Simulation summary

Task: estimate the r²SCAN (VASP) result for Ru-site P at the (111) ISF in ruthenium metal (Fm-3m, #225) (remark: this method missed its lab check; the reference site may not be converged).
Answer: change in fault energy per 1% of sites, estimated for a dilute random solid solution 26.3 mJ/m²

Task: estimate the r2SCAN meta-GGA result for Co_Rh at the (111) CTB in rhodium metal (Fm-3m, #225) (remark: this method missed its lab check).
Answer: change in fault energy per 1% of sites, estimated for a dilute random solid solution -4.0 mJ/m²